CaY2 (Cmcm) | r²SCAN | average Bader charge of Ca: 1.00 e | average Bader charge of Y: -0.50 e
Ag3Mg2Y (P4/mmm, tetragonal) | r²SCAN | average Bader charge of Y: 1.57 e | average Bader charge of Mg: 1.53 e | average Bader charge of Ag: -1.55 e
Ta12BaS16 (Cm, monoclinic) | r²SCAN | average Bader charge of Ba: 1.59 e | average Bader charge of Ta: 1.43 e | average Bader charge of S: -1.17 e
GaNi8Zr3 (R3m, rhombohedral) | r²SCAN | average Bader charge of Zr: 1.53 e | average Bader charge of Ni: -0.57 e | average Bader charge of Ga: -0.03 e
KNaCmTaO5 (P4/nmm, tetragonal) | r²SCAN | average Bader charge of K: 0.85 e | average Bader charge of Na: 0.87 e | Bader partial charge averaged over Cm sites: 2.16 e | average Bader charge of Ta: 2.83 e | average Bader charge of O: -1.34 e
InZn3Mg4Ba2 (P-4m2, tetragonal) | r²SCAN | average Bader charge of Ba: 1.17 e | average Bader charge of Mg: 1.21 e | average Bader charge of Zn: -1.82 e | average Bader charge of In: -1.70 e
Ni3O5B (P2/m, monoclinic) | r2SCAN+U | average Bader charge of Ni: 1.39 e | average Bader charge of B: 2.41 e | average Bader charge of O: -1.32 e
La6Ge2Se3S (C2/m, monoclinic) | r2SCAN+rVV10 | average Bader charge of La: 1.59 e | average Bader charge of Ge: -1.88 e | average Bader charge of Se: -1.42 e | average Bader charge of S: -1.50 e